Simulation summary

## rhombohedral CuInSn₂O₆ in No. 146
HSE06 results
remark: doubtful
calculated VBM–CBM gap: 0.40 eV

## trigonal LiAgVF₆ in No. 149
r2SCAN results
calculated VBM–CBM gap: 0.00 eV

## cubic NiCr₂S₄ in No. 227
PBEsol+DMFT results
calculated VBM–CBM gap: 0.00 eV

## rhombohedral Mg₄Be₃S₆Se in No. 160
HSE06 results
calculated VBM–CBM gap: 3.24 eV